With r²SCAN, we obtain for NiMnS3 (R-3, #148) a nearest neighbours (Mn–S) of 2.30 Å and a nearest neighbours (Ni–S) of 2.31 Å.
With r2SCAN+rVV10, we obtain for Cs2NpCl4F2 (C2/m, #12) a nearest neighbours (Np–F) of 2.09 Å, a nearest neighbours (Np–Cl) of 2.64 Å and a nearest neighbours (Cs–F) of 3.07 Å.